DFT results

Formula & Symmetry & Case & Method & Distance from the F atom to its nearest neighbour, B (charge +1) [Å] & Distance from the F atom to its nearest neighbour, B (charge -1) [Å] \\
\hline
B$_{4}$C & Cm & fluorine interstitial (F$_{\mathrm{i}}$) & DD-RSH-CAM & 1.36 & 1.34 \\